formula  system  functional  remark  IP [eV]
ordered In0.5Ga0.5Se  two-dimensional crystal  DFT-LDA  doubtful  6.22
PtTe2 (platinum ditelluride)  two-dimensional crystal  DFT (PBE)  -  4.77